First-principles data

[DFT (r2SCAN)] silicon (Si), defect pair of a substitutional Au atom and a substitutional N atom, charge +1, Cs symmetry, atom: the defect's N, with 3 Si as neighbours: on-site force constant (stiffest axis, with all other atoms held) = 17.3 eV/Å², on-site force constant (middle axis, with all other atoms held) = 17.3 eV/Å², on-site force constant (softest axis, with all other atoms held) = 5.51 eV/Å²
[DFT (r2SCAN)] corundum (alumina), defect pair of substitutional C on the O site and substitutional C on the O site, charge +2, C1 symmetry, atom: one of the defect's two C, with 1 C and 3 Al as neighbours: on-site force constant (stiffest axis, with all other atoms held) = 77.2 eV/Å², on-site force constant (middle axis, with all other atoms held) = 19.9 eV/Å², on-site force constant (softest axis, with all other atoms held) = 12.5 eV/Å²
[DFT (r2SCAN)] monoclinic hafnium oxide (P21/c, monoclinic), defect pair of substitutional Ti on the Hf site and interstitial H, charge +1, C1 symmetry, atom: the defect's H, with 1 O, 1 Ti and 1 Hf as neighbours: on-site force constant (stiffest axis, with all other atoms held) = 44.9 eV/Å², on-site force constant (middle axis, with all other atoms held) = 3.33 eV/Å², on-site force constant (softest axis, with all other atoms held) = 1.19 eV/Å², harmonic zero-point energy with H less that with D = 88 meV
[DFT (r2SCAN)] α-quartz silica, interstitial B, charge +1, C1 symmetry, atom: the defect's B, with 3 O as neighbours (remark: the structure may be metastable in r2SCAN): on-site force constant (stiffest axis, with all other atoms held) = 73.7 eV/Å², on-site force constant (middle axis, with all other atoms held) = 36.1 eV/Å², on-site force constant (softest axis, with all other atoms held) = 12.2 eV/Å²
[DFT (r2SCAN)] beta-silicon nitride, defect pair of substitutional B on the Si site and substitutional C on the Si site, charge 0, C1 symmetry, atom: the defect's C, with 3 N as neighbours: on-site force constant (stiffest axis, with all other atoms held) = 56.6 eV/Å², on-site force constant (middle axis, with all other atoms held) = 40.7 eV/Å², on-site force constant (softest axis, with all other atoms held) = 17.4 eV/Å²
[DFT (r2SCAN)] 4H-silicon carbide, defect pair of substitutional P on the C site and the C self-interstitial, 4H polytype, charge +1, C1 symmetry, atom: the defect's C, with 1 C, 2 Si and 1 P as neighbours: on-site force constant (stiffest axis, with all other atoms held) = 46.6 eV/Å², on-site force constant (middle axis, with all other atoms held) = 19.9 eV/Å², on-site force constant (softest axis, with all other atoms held) = 4.18 eV/Å²
[DFT (r2SCAN)] gallium arsenide (GaAs), defect pair of substitutional C on the As site and interstitial H, charge 0, C3v symmetry, atom: the defect's C, with 1 H and 3 Ga as neighbours: on-site force constant (stiffest axis, with all other atoms held) = 32.7 eV/Å², on-site force constant (middle axis, with all other atoms held) = 15.1 eV/Å², on-site force constant (softest axis, with all other atoms held) = 15.1 eV/Å²
[DFT (r2SCAN)] InGaZnO4 (P2/m), Al on Ga's site next to interstitial O, Ga and Zn ordered in rows, charge 0, Cs symmetry, atom: the defect's O, with 1 O, 1 Al and 1 In as neighbours: on-site force constant (stiffest axis, with all other atoms held) = 30.6 eV/Å², on-site force constant (middle axis, with all other atoms held) = 21.4 eV/Å², on-site force constant (softest axis, with all other atoms held) = 3.03 eV/Å²
[DFT (r2SCAN)] monoclinic zirconia, defect pair of interstitial F and interstitial H, charge 0, C1 symmetry, atom: the defect's H, with 1 O and 1 Zr as neighbours (remark: the structure may be metastable in r2SCAN): on-site force constant (stiffest axis, with all other atoms held) = 45.4 eV/Å², on-site force constant (middle axis, with all other atoms held) = 2.70 eV/Å², on-site force constant (softest axis, with all other atoms held) = 2.07 eV/Å², harmonic zero-point energy with H less that with D = 90 meV
[DFT (r2SCAN)] c-boron nitride, N self-interstitial, charge -1, D2d symmetry, atom: the defect's N, with 1 N and 2 B as neighbours: on-site force constant (stiffest axis, with all other atoms held) = 84.6 eV/Å², on-site force constant (middle axis, with all other atoms held) = 70.9 eV/Å², on-site force constant (softest axis, with all other atoms held) = 12.9 eV/Å²